First-principles data

Calculations on the lead sulfide PbS2 in I4/mcm with PET-MAD-S 1.6 (machine-learned potential) yield a highest Γ-point phonon frequency of the simulation cell of 463.8 1/cm.
With DFT (r2SCAN), we obtain for the copper zinc oxide Cu3ZnO4 in P-43m a highest Γ-point phonon frequency of the simulation cell of 483.4 1/cm and a polycrystalline Poisson's ratio ν (Hill average) of 0.431.
Calculations on ScNbSn intermetallic in P4/nmm with PET-OMAD-S (machine-learned potential) yield a highest Γ-point phonon frequency of the simulation cell of 231.7 1/cm.
With GFN1-xTB (tight binding), we obtain for Al3InNP3 in Cm a highest Γ-point phonon frequency of the simulation cell of 469.9 1/cm and a ΔH_mix relative to In4NP3 (Cm) and Al4NP3 (Cm) of -160.1 meV per atom.
Calculations on CsKMnF2Cl4 in I-4m2 with DFT-PBEsol yield a highest Γ-point phonon frequency of the simulation cell of 621.2 1/cm and a maximum atom-resolved spin moment of 2.518 μB.
With r2SCAN+D3(BJ), we obtain for Ga2Ge2O7 in Fd-3m a highest Γ-point phonon frequency of the simulation cell of 909.5 1/cm.
With hybrid DFT (HSE06), we obtain for Ga5Al3Sb4As4 in Amm2 a highest Γ-point phonon frequency of the simulation cell of 350.7 1/cm and a ΔH_mix relative to Ga5Al3Sb8 (Amm2) and Ga5Al3As8 (Amm2) of 35.27 meV per atom.
With DFT (r2SCAN), we obtain for Cd2SeTe in I-42d a highest Γ-point phonon frequency of the simulation cell of 178.2 1/cm.